{"formula": "thermal Ru ALD on Ru(0001) using a Ru(EtCp)2/O2/H2 pulse sequence", "case": "doses: 10 Pa for 2 s then 100 Pa for 10 s then 100 Pa for 10 s, with 5 s purges", "xc": "a mean-field microkinetic model on optB88-vdW//rev-vdW-DF2 (worse than guessing on published processes)", "remark": "this model missed its lab check; the model has no sink for the precursor's carbon, so any that stays limits growth; no growth of Ru, with solid RuO2 favoured; that may be false, as this functional puts deposition too far uphill", "net Ru growth per cycle at 100 °C [atoms/nm²]": 0.00}
{"formula": "three-step RuH2(PF3)4/SiHCl3/H2 thermal ALD process for RuSi on Ru/Si-terminated RuSi(110) (CsCl structure)", "case": "doses: 10 Pa for 2 s then 100 Pa for 10 s then 100 Pa for 10 s, with 5 s purges", "xc": "a mean-field microkinetic model on r2SCAN+rVV10//rev-vdW-DF2 (worse than guessing on published processes)", "remark": "this model missed its lab check; growth from the precursor alone may be false; some by-products' volatility is assumed; unlimited, CVD-like growth from an endless supply of gas, off the film's composition; not yet steady", "net Ru growth per cycle at 300 °C [atoms/nm²]": 1.5, "net Si growth per cycle at 300 °C [atoms/nm²]": 2.2}